DFT results

CrVO4-type InPO4 (space group Cmcm), neutral P vacancy, P-rich
functional: r2SCAN
formation energy: 13.0 eV

SrAl2As2 (space group P63/mmc), neutral Al vacancy, Al-rich
functional: r2SCAN
formation energy: 2.3 eV